Computed values

Formula; Symmetry; System; Functional; Remark; Result
Ca2S3Sc; No. 164; -; PET-OMat-S (machine-learned potential); -; volume 21.1 Å³ per atom
Al4GaInN3P3; No. 8; -; r2SCAN+D4; -; volume 15.7 Å³ per atom
AgNa2RbSSe; No. 44; -; r2SCAN; -; "volumetric mass density 3.700 g/cm³; average nearest-neighbor distance ⟨d_NN⟩ 2.714 angstrom; length of lattice vector a 6.632 angstrom; lattice parameter b 6.670 angstrom; c-axis lattice parameter 14.22 angstrom; average Ag-site bond length (9 nearest neighbors) 3.507 angstrom"
AgAl4; R-3m; +1% uniaxial strain along [11-20]; PBEsol; -; lowest optical phonon frequency at Γ (imaginary shown as negative) 75.25 cm-1
ILiNi2O6; No. 146; -; HSE06; -; "theoretical lowest direct bandgap 3.823 eV; largest local magnetic moment (spin contribution) 1.745 μ_B"
In2Al3P3Sb2; R3m; on the lattice of Ga2Al3P3Sb2; PBEsol; without LO-TO splitting; highest optical phonon frequency at Γ 452 cm-1
AgCuGeHgTe4; No. 82; -; HSE06; doubtful: the gap is so narrow that the bands may be inverted; hole effective mass (harmonic mean over directions) 0.093 m0
CdPb4Se3Te2; No. 8; -; PBEsol; -; volume 29.5 Å³ per atom
AgHfZn; No. 187; -; SevenNet-0 (machine-learned potential); -; lowest optical phonon frequency at Γ (imaginary shown as negative) 60.05 cm-1
Pd4Sb4Zr3; No. 121; -; r2SCAN; -; volume 22.9 Å³ per atom
AsCa2Cu2P; No. 187; +1.6% strain along the [1-100] axis, no transverse cell relaxation; PBEsol; without LO-TO splitting; highest optical phonon frequency at Γ 272 cm-1
Au4BP; P4/mmm; -; PBEsol; -; "near-Fermi-level density of states (DOS, window half-width ≈ 0.2 eV) 0.449 states/eV per atom; free-carrier plasma energy averaged over all directions 6.666 eV; in-plane Drude plasma frequency 6.476 eV; free-carrier plasma energy in the c direction 7.029 eV; mean ρ_0 × λ over crystal directions 9.167 10⁻¹⁶ Ω m²; in-plane ρλ product 9.387 10⁻¹⁶ Ω m²"
Br2CsIn; No. 166; (0001) biaxial strain, ε = +0.75%; LAK; -; theoretical lowest direct bandgap 3.215 eV
Cl5Fr2OW; No. 107; (001) biaxial strain, ε = +3%; SG4; -; "ΔE vs. the undeformed cell 1.954 meV atom⁻¹; mean in-plane stress σ_∥ (positive = tensile) 0.324 GPa"
Ru3W; No. 194; -; LDA (VWN); -; theoretical band gap 0.00 eV
AuNi; No. 129; -; r2SCAN+rVV10; -; volume 13.9 Å³ per atom